First-principles data

Zn15In2O18 (Amm2) was studied in DFT-r2SCAN, where its bulk modulus equals 149 GPa.
Within DFT-r2SCAN, Li2Mg3SnP4 (P-3m1) is found to have a bulk modulus of 43 GPa.